Computed values

Within PBEsol+D3(BJ), monoclinic Al₅As₃Sb₂ (Cm, No. 8) (remark: doubtful) is found to have a reciprocal of the direction-averaged inverse hole effective mass of 0.222 m₀.
monoclinic Sn₂Ge₂SSe₃ (Pm, No. 6) was studied in PW91, where its reciprocal of the direction-averaged inverse hole effective mass equals 0.420 m₀.